Nb2Fe3Si (space group No. 194) / r²SCAN with spin–orbit coupling / Nb orbital moment for magnetization along the c axis 0.006 μ_B / Fe orbital moment for magnetization along the c axis 0.048 μ_B / Fe orbital moment for magnetization along the a axis 0.052 μ_B